CH2CHCHCH2 adsorbate on the N/Ti-terminated TiN(100) facet; rev-vdW-DF2 (remark: this method missed its lab check on binding energies); ΔG_ads (harmonic approximation, 200 °C, 10 Pa) 0.22 eV; ΔG_ads (harmonic approximation, 300 °C, 10 Pa) 0.50 eV; ΔG_ads (harmonic approximation, 400 °C, 10 Pa) 0.77 eV
Zn(C2H5)F/Ir(111); rev-vdW-DF2 (remark: this method missed its lab check on binding energies; some starts fell apart, so it may be short-lived); ΔG_ads (harmonic approximation, 200 °C, 10 Pa) -0.15 eV; ΔG_ads (harmonic approximation, 300 °C, 10 Pa) 0.09 eV; ΔG_ads (harmonic approximation, 400 °C, 10 Pa) 0.33 eV